First-principles data

## BaNd2ZnS5 (#140)
r2SCAN results
D_calc: 5.09 g/cc
E_compound − E_competing phases: 14 meV/atom

## HgSnSe (#67)
r²SCAN+rVV10 results
D_calc: 8.30 g/cc
E_compound − E_competing phases: 43 meV/atom
cohesive energy: 2.58 eV/atom
DOS(EF): 0.13 per eV per atom

## AgScSeS (#160)
r2SCAN results
D_calc: 4.90 g/cc
E_compound − E_competing phases: 16 meV/atom
cohesive energy: 4.45 eV/atom

## magnesium germanium nitride (MgGeN2) (#122)
r2SCAN results
D_calc: 4.43 g/cc
E_compound − E_competing phases: 27 meV/atom
cohesive energy: 4.50 eV/atom
measured: MgGeN2 (Pna21): density = 4.41 g/cm³ (X-ray density, X-ray powder diffraction)

## gamma-dicalcium silicate
r²SCAN+U results
D_calc: 2.98 g/cc
E_compound − E_competing phases: -24 meV/atom
measured: density = 2.97 g/cm³ (γ (olivine structure), 293 K)

## NiZnAl4 (#141)
r2SCAN results
D_calc: 4.02 g/cc
E_compound − E_competing phases: 8 meV/atom
cohesive energy: 3.68 eV/atom
DOS(EF): 0.30 per eV per atom

## Cu2ZrGa (P63/mmc)
r2SCAN results
D_calc: 7.91 g/cc
E_compound − E_competing phases: 21 meV/atom
cohesive energy: 4.45 eV/atom
DOS(EF): 0.42 per eV per atom

## rock-salt yttrium arsenide (#225)
r²SCAN+rVV10 results
D_calc: 5.56 g/cc
E_compound − E_competing phases: -294 meV/atom
cohesive energy: 5.53 eV/atom
DOS(EF): 0.08 per eV per atom
measured: density = 5.59 g/cm³ (cubic), cohesive energy = 1043 kJ/mol (heats of formation)

## Zr2N2Po (P63/mmc)
r2SCAN results
D_calc: 8.00 g/cc
E_compound − E_competing phases: 53 meV/atom
cohesive energy: 6.13 eV/atom
DOS(EF): 0.17 per eV per atom

## La4Ge2Bi (#122)
r2SCAN results
D_calc: 6.89 g/cc
E_compound − E_competing phases: 21 meV/atom
cohesive energy: 4.69 eV/atom
DOS(EF): 0.66 per eV per atom

## Ca3Hf2O7 (#36)
r2SCAN results
D_calc: 6.13 g/cc
E_compound − E_competing phases: 20 meV/atom
cohesive energy: 6.80 eV/atom

## Ti4MoC5 (#166)
r2SCAN results
D_calc: 5.68 g/cc
E_compound − E_competing phases: 48 meV/atom
cohesive energy: 7.04 eV/atom
DOS(EF): 0.21 per eV per atom

## BaSn3 (#194)
r2SCAN results
D_calc: 6.30 g/cc
E_compound − E_competing phases: 30 meV/atom
DOS(EF): 0.40 per eV per atom

## Y3ThMn4Si4 (P4mm)
r2SCAN results
D_calc: 5.84 g/cc
E_compound − E_competing phases: 5 meV/atom
cohesive energy: 4.80 eV/atom
DOS(EF): 0.45 per eV per atom

## HfZrW4 (#216)
r2SCAN results
D_calc: 15.15 g/cc
E_compound − E_competing phases: 0 meV/atom
cohesive energy: 7.47 eV/atom
DOS(EF): 0.37 per eV per atom

## Ca3ZnS4 (P-43m)
r2SCAN results
D_calc: 2.34 g/cc
E_compound − E_competing phases: 301 meV/atom
cohesive energy: 4.23 eV/atom

## Ca3Pd (#62)
r2SCAN results
D_calc: 2.99 g/cc
E_compound − E_competing phases: 0 meV/atom
cohesive energy: 3.01 eV/atom
DOS(EF): 0.59 per eV per atom

## Sr2Pb3O8 (C2/m)
r2SCAN results
D_calc: 7.20 g/cc
E_compound − E_competing phases: -2 meV/atom
cohesive energy: 4.39 eV/atom

## tricalcium tungstate (Ca3WO6) (#148)
r2SCAN results
D_calc: 4.80 g/cc
E_compound − E_competing phases: -59 meV/atom
cohesive energy: 6.19 eV/atom

## MgZnSnO4 (#74)
r²SCAN+rVV10 results
D_calc: 5.69 g/cc
E_compound − E_competing phases: -11 meV/atom
cohesive energy: 4.81 eV/atom

## Rb2CrO3 (#63)
r²SCAN+U results
D_calc: 3.77 g/cc
E_compound − E_competing phases: 51 meV/atom

## SrTiTeO6 (P312)
r2SCAN results
D_calc: 4.76 g/cc
E_compound − E_competing phases: -39 meV/atom
cohesive energy: 5.32 eV/atom

## ZrNb3Al2C2 (#156)
r2SCAN results
D_calc: 6.13 g/cc
E_compound − E_competing phases: 40 meV/atom
cohesive energy: 6.55 eV/atom
DOS(EF): 0.40 per eV per atom

## Pa2Os6B (Fm-3m)
r2SCAN results
D_calc: 19.13 g/cc
E_compound − E_competing phases: -59 meV/atom
cohesive energy: 7.84 eV/atom
DOS(EF): 0.50 per eV per atom

## La2Pd4GaGe3 (P4mm)
r2SCAN results
D_calc: 8.42 g/cc
E_compound − E_competing phases: 21 meV/atom
cohesive energy: 4.75 eV/atom
DOS(EF): 0.66 per eV per atom

## Hf2Te3S3 (#6)
r²SCAN+rVV10 results
D_calc: 6.87 g/cc
E_compound − E_competing phases: 234 meV/atom
cohesive energy: 4.73 eV/atom
DOS(EF): 0.15 per eV per atom

## BiCo2O6 (#162)
r²SCAN+U results
D_calc: 7.65 g/cc
E_compound − E_competing phases: 99 meV/atom
DOS(EF): 0.58 per eV per atom

## gallium molybdate (Ga2Mo3O12) (#60)
r²SCAN+U+rVV10 results
D_calc: 3.89 g/cc
E_compound − E_competing phases: 29 meV/atom

## AuGe2 (#58)
r2SCAN results
D_calc: 9.53 g/cc
E_compound − E_competing phases: 83 meV/atom
cohesive energy: 3.64 eV/atom
DOS(EF): 0.26 per eV per atom

## AgCuHgGeSe4 (I-4)
r²SCAN+rVV10 results
D_calc: 6.46 g/cc
E_compound − E_competing phases: 6 meV/atom

## HoPtSb (F-43m)
r2SCAN results
D_calc: 11.40 g/cc
E_compound − E_competing phases: -194 meV/atom

## Ta3Si (P42/n)
r2SCAN results
D_calc: 14.12 g/cc
E_compound − E_competing phases: -22 meV/atom
cohesive energy: 7.62 eV/atom
DOS(EF): 0.49 per eV per atom
measured: density = 14.11 g/cm³ (PTi3 type)